DFT results

Compound	Space group	System	Theory	Remark	Result	experiment
cuprite (red copper oxide)	-	shear strain of +6.75% between the [001] and [110] directions	revPBE	-	lowest optical phonon at the zone centre (negative if imaginary) 68.81 cm⁻¹	-
NiAs-type CrTe	P63/mmc	spins ferromagnetic	PW91	-	magnetic moment 1.79 μB per atom	CrTe (P63/mmc): saturation moment per atom = 1.2 μB
ScTiN2	P4/mmm, no. 123	-	LDA	doubtful	formation energy -2.23 eV per atom	-
ZrTi3O8	Cmmm, no. 65	ε_biax = -0.8% in the (010) plane	PBE	-	calculated smallest direct gap 2.064 eV	-
Y2Re4SiGeC2	Amm2	-1.2% biaxial strain in the (001) plane	r2SCAN	-	lattice constant a 7.261 Å; lattice constant b 3.916 Å; lattice constant c 10.97 Å; density 11.15 g/cm³; mean distance to the nearest neighbour 2.199 Å; shortest distance from C to its first shell of neighbours 1.934 Å	-
YHg	R-3m, no. 166	-	r2SCAN	-	bulk modulus 60 GPa	-
NiCu	Pm-3m, no. 221	-	PBE	doubtful	density of states within about 0.2 eV of the Fermi level 1.239 states/eV per atom; spin polarisation near the Fermi level -49.77 %	-
PtNiGeSi	Pmn21	-0.8% uniaxial strain along [001]	CHGNet 0.3.0 (machine-learned potential)	-	energy relative to the unstrained cell 0.237 meV/atom; uniaxial stress, positive in tension -0.626 GPa	-
GaSBr	-	freestanding sheet	PBEsol+SOC	-	hole mass (harmonic mean over directions) 0.423 m_e	-
B1 indium mononitride	-	-	PBE	-	shear modulus (Hill average) 95.23 GPa; Young's modulus (Hill average) 238.2 GPa; elastic constant C11 251.8 GPa; elastic constant C12 113.2 GPa; elastic constant C44 117.8 GPa; Poisson's ratio (Hill average) 0.251	-
Ti2VMn2Zn3	Amm2, no. 38	-	MACE-MPA-0 (machine-learned potential)	without LO-TO splitting	highest zone-center phonon 228 cm⁻¹	-
Ga4PAs3	P3m1, no. 156	at a pressure of 4.5 GPa	PBE	-	electron effective mass 0.14 electron masses	GaP0.25As0.75 (alloy, F-43m): electron mass = 0.15 m_e (5.7e+18 carriers per cm³, 300 K, n-type, reflectivity and Faraday rotation)